DFT results

## amorphous GaZnO_x (Ga/Zn = 5/1), O atom (bonded to 3 Ga; 3.86 Å from the defect) (the lower in coupling of 2 such) at an O vacancy (charge 0; the missing O was bonded to 3 Ga; nearest metals Ga at 1.5 Å, Ga at 1.7 Å, Ga at 2.9 Å, Ga at 3.0 Å and Zn at 3.5 Å)
r²SCAN results
remark: such values missed their lab check; a learned potential made the glass
electric quadrupole coupling constant C_Q of the O-17 nucleus: 4.70 MHz
EFG tensor asymmetry: 0.74